* MoC [P-6m2], dissolved Ge, rich limits set by the pure elements or spontaneous vacancies, ignoring other compounds: PBEsol on r2SCAN geometries (remark: the same calculation in r2SCAN missed its lab check) equilibrium activation energy for diffusion by the C vacancy mechanism, relative to its most stable site (Mo-rich limit) 4.17 eV, C-rich equilibrium activation enthalpy of diffusion via V_C, with its most stable site as the zero of energy 4.62 eV